r2SCAN+rVV10 gives a free-standing (010) film of 6 cation layers cut from polar orthorhombic (Pca21) ZrO2 (polar axis c, at -3% biaxial strain, bare) (remark: not checked against measurements; the k-mesh can miss a band edge) an electron affinity (E_vac − bulk EC), higher-E_vac face of 3.45 eV and an electron affinity measured from the bulk EC to the lower of the two surface vacuum levels of 3.42 eV.
HSE06 on r2SCAN+rVV10 geometries gives a free-standing (010) film of 6 cation layers cut from non-polar orthorhombic (Pbcn) Hf0.5Zr0.5O2 (indexed on a 4.9 × 5.7 × 5.2 Å cell, Hf and Zr in alternate planes, with 1 H2O taken up on each face per 26 Å² cell) (remark: not checked against measurements; it may have no barrier to the lower form; sensitive to the arrangement of H; only metastable; the k-mesh can miss a band edge) an electron affinity (E_vac − bulk EC), higher-E_vac face of 2.35 eV and an electron affinity measured from the bulk EC to the lower of the two surface vacuum levels of 1.99 eV.
one-shot HSE06 on r2SCAN+rVV10 orbitals and geometries gives an unsupported 6-cation-layer (001) slab cleaved from ferroelectric o-HfO2 (Pca21) (polar axis c, 1×2 cell, with 1 × (O²⁻ added on the positive face and O²⁻ taken off on the negative face) per 52 Å² cell) (remark: not checked against measurements; the k-mesh can miss a band edge) an electron affinity from the bulk CBM at the positive polar surface of 2.12 eV and an EA (bulk band edge, negative polar face) of 2.64 eV.